Simulation summary

Formula, Case, Functional, Remark, Result
thermal ALD cycle MoCl4 / purge / SiH4 / purge for Mo on Mo(321), "doses: 10 Pa for 2 s then 100 Pa for 10 s, with 5 s purges", a mean-field microkinetic model on r2SCAN+rVV10//rev-vdW-DF2 (worse than guessing on published processes), "this model missed its lab check; every site acts as a step edge in the model; some by-products' volatility is assumed; self-limited growth, with solid Mo3Si favoured", net Mo growth per cycle (300 °C) 7.3 atoms/nm²; net Mo growth per cycle (400 °C) 7.3 atoms/nm²
thermal ALD of MoSi2 on Si-terminated tetragonal MoSi2(112) using MoCl4 and then SiH3CH3, "doses: 10 Pa for 2 s then 100 Pa for 10 s, with 5 s purges", a mean-field microkinetic model on optB88-vdW//rev-vdW-DF2 (worse than guessing on published processes), "this model missed its lab check; some by-products' volatility is assumed; saturation is unsure, as dense layers rebuild the surface; self-limited growth, with solid C favoured; the amount may depend on the film's assumed reach", net Mo growth per cycle (400 °C) 9.7 atoms/nm²; net Si growth per cycle (400 °C) 20 atoms/nm²